amorphous indium-gallium oxide (3:1 In:Ga), In atom (bonded to 6 O at 2.15 to 2.33 Å), defect-free quenched configuration #1
functional: LAK on r²SCAN geometries
remark: such values missed their lab check, which had only other elements; a learned potential made the glass
¹¹⁵In quadrupolar coupling constant C_Q: 152 MHz

MoI2 adsorbed on Si-terminated tetragonal MoSi2(112)
functional: rev-vdW-DF2
net charge of the adsorbed species by Bader analysis: -0.51 e
work function shift on adsorption at 1 adsorbate per 1.24 nm²: 0.16 eV
highest adsorbate normal-mode frequency (harmonic approximation): 242 1/cm